DFT results

formula & symmetry & theory & E$_f$ [eV per atom] \\
\hline
Hf$_3$Zr$_3$AgSb$_2$ & P$\bar{6}$2m & r²SCAN & -0.47 \\